1. Si1 Sn1 [No. 51], Sb<sub>Si</sub>, dopant: Sb, 25%: optB88-vdW computed gap between filled and empty levels 0.000 eV
2. MnSb2Se4 [C2/m]: rev-vdW-DF2 computed gap between filled and empty levels 0.097 eV
3. As3 Rb1 Zn4 [No. 123]: WC computed gap between filled and empty levels 0.064 eV
4. Ge3Si5 [Amm2], neutral Si vacancy (next to 2 Ge and 2 Si), 32-atom cell: optB88-vdW computed gap between filled and empty levels 0.000 eV